We ran PBEsol on U2CoS5 (space group C2/c) (+1.5% biaxial strain in the (001) plane) and found that its magnetic moment per atom is 0.55 μB/atom.